optB88-vdW//r2SCAN+rVV10 gives the reaction C2H5O* → C2H4 + OH* at a full inhibitor layer of ethanol (bound by EtOH + OH* → C2H5O* + H2O; 5.6 per nm²) on native copper oxide modeled as Cu2O(100) with 5.6 bridging OH nm⁻² (surface cell area 1.43 nm²) (remark: r2SCAN+rVV10 missed its lab check on layers' densities and losses) a barrier height of 2.49 eV, a ΔE_rxn (adsorbed products) of 0.58 eV, a reaction energy ΔE, products fully separated of 0.93 eV and a product desorption energy of 0.35 eV.
RPBE on r2SCAN+rVV10 geometries predicts that lone Bi atom on a substrate-free pristine GaS single layer (remark: the same calculation in r2SCAN+rVV10 missed its lab check) has an E_sheet + E_free atom − E_sheet+atom at the most stable site of -0.09 eV and an ETS − E_free atom for penetration through the sheet of 3.67 eV.
HSEsol predicts that the tin–zinc complex (Sn_Ga–Zn_Ga) in IGZO (InGaZnO4) (P2/m, No. 10) (cations ordered, energetically most favourable configuration at each charge) (remark: not checked against measurements) has a defect relaxation volume in charge state +1 at EF = E_VBM of 12.1 Å^3 and a V_rel (q = +1, EF = CBM) of 15.8 Å^3.
r2SCAN meta-GGA gives a Ga atom (bonded to 4 O; 2.94 Å from the defect) at interstitial H (charge -1; as a hydroxyl; nearest metals Ga at 2.4 Å, In at 2.5 Å, In at 2.8 Å, Ga at 2.9 Å and Ga at 3.0 Å) in amorphous In-Ga oxide (In:Ga = 1:2) (remark: such values missed their lab check; a learned potential made the glass; it may ionize in a larger cell; metals trap two of the electrons, and in HSE06 such forms are almost never as stable as charge +1) a C_Q (e²qQ/h) of ⁷¹Ga of 10.4 MHz and an asymmetry ηQ of the quadrupole coupling tensor of 0.16.
r2SCAN+rVV10 predicts that an F atom (bonded to C; one of 2 alike) of intact adsorbed CHF3 on clean (001) face of TiSi2 in the C54 structure (adsorbate coverage of 0.64 per nm²) (remark: the thin slab distorts; the surface is metastable, as it has a lower form) has a fluorine–carbon bond length of 1.32 Å and a vertical offset Δz from the highest non-H atom of the pre-adsorption surface of 4.1 Å.
RPBE//rev-vdW-DF2 predicts that HCOO adsorbed on ethylbenzene-precovered Mo(110) (1.7 PhEt/nm²) (1.75 nm² cell, PhEt: ethylbenzene) (remark: the same calculation in rev-vdW-DF2 missed its lab check on clean surfaces; the search may have missed a lower arrangement of the layer) has a formation energy taking H2O(g), CH4(g) and H2(g) as reference states of 1.09 eV.
optB88-vdW//r2SCAN+rVV10 predicts that bis(acetylacetonato)dicarbonylruthenium adsorbed on amorphous SiO2 with 4.1 OH per nm² (1.45 nm² cell) (remark: not checked against measurements; one patch of a glass that a learned potential made; the slab has a lower form) has a molecular adsorption energy (negative if bound) of -1.55 eV.
ωB97M-V//ωB97X-D3(BJ) gives the gas-phase dissociation Hf(MeCp)Me → Hf(MeCp) + CH3 (remark: not checked against measurements; spin-contaminated) a BDE at 0 K of 3.13 eV.